When a surface O atom (bonded to 2 La, and to Ti of the adsorbate; level with the adsorbate-free surface's top heavy atom; one of 2 alike) beside the adsorbed product of the step O-H* + O-Ti(NMe2)3* → (O)2Ti(NMe2)2* + HNMe2 (earlier: Ti(NMe2)4 binds at O-H and loses NMe2 as HNMe2) on hydroxylated (0001) slab of hexagonal La₂O₃ (OH coverage: 10.0 nm⁻²) (0.83 nm⁻² coverage) is calculated with r²SCAN ΔSCF on r²SCAN+rVV10 geometries (remark: its lab check passed, but had no case like this; one of several forms of this termination; the surface is metastable, as it has a lower form; the substrate's O line converged slowly; the product may have lower forms; a little less sure, as it converged slowly), the ΔEB(O 1s) relative to the substrate line is 1.06 eV and the final-state contribution to the O 1s core-level shift relative to the substrate peak is 0.21 eV.